DFT results

| formula | case | functional | remark | energy of the heaped or upright form relative to the flat-lying form [eV] |
|---|---|---|---|---|
| Sn_5 cluster on monolayer WS₂ | prior to any reaction with the substrate | r2SCAN+rVV10 | this method missed its lab check | -0.88 |
| 4-atom In nucleus on an Ir(111) substrate | prior to any reaction with the substrate | PBEsol | the same calculation in r2SCAN+rVV10 missed its lab check; a larger cell may hold a lower, longer shape | 1.03 |
| Re 4-atom cluster on α-cristobalite SiO₂(101) with 4.9 F per square nanometre | prior to any reaction with the substrate | HSE06+D3(BJ)//r2SCAN+rVV10 | the same calculation in r2SCAN+rVV10 missed its lab check; rests on an intact structure that is metastable against reacting with the surface | -0.09 |
| a 5-atom Ta cluster on bare ZrN(100) | unreacted with the surface | RPBE | the same calculation in r2SCAN+rVV10 missed its lab check; the program warned about an electronic state | -0.50 |
| Nb6 cluster adsorbed on clean GaAs(110) | prior to any reaction with the substrate | HSE06+D3(BJ)//r2SCAN+rVV10 | the same calculation in r2SCAN+rVV10 missed its lab check; an atom lies within the surface; a larger cell may hold a lower, longer shape; rests on an intact structure that is metastable against reacting with the surface; the flat form isn't level | -1.79 |
| 5-atom bismuth cluster on the bare (0001) face of β-Si₃N₄ | prior to any reaction with the substrate | r2SCAN+rVV10 | this method missed its lab check; the surface is metastable, as it has a lower form | 0.47 |
| cluster of 4 niobium atoms on an octahedrally coordinated (1T) HfS₂ monolayer | prior to any reaction with the substrate | r2SCAN+rVV10 | this method missed its lab check; rests on an intact structure that is metastable against reacting with the surface; the flat form isn't level | -0.52 |
| Al3 cluster adsorbed on clean TiC(100) | prior to any reaction with the substrate | r2SCAN+rVV10 | this method missed its lab check | 0.92 |
| cluster of 3 bismuth atoms on adsorbate-free CoSi₂(111) whose surface is a Si-Co-Si trilayer | prior to any reaction with the substrate | RPBE | the same calculation in r2SCAN+rVV10 missed its lab check; a larger cell may hold a lower, longer shape | 1.88 |
| a 4-atom Sn cluster on TiN(111), with a full layer of O in the places of the next N | unreacted with the surface | r2SCAN+rVV10 | this method missed its lab check; an idealized termination | 1.29 |
| a 6-atom Ta cluster on monolayer MoSe2 | unreacted with the surface | PBEsol | the same calculation in r2SCAN+rVV10 missed its lab check; rests on an intact structure that is metastable against reacting with the surface; the flat form isn't level | -3.97 |
| cluster of 2 bismuth atoms on an octahedrally coordinated (1T) SnS₂ monolayer | prior to any reaction with the substrate | PBEsol | the same calculation in r2SCAN+rVV10 missed its lab check | 0.49 |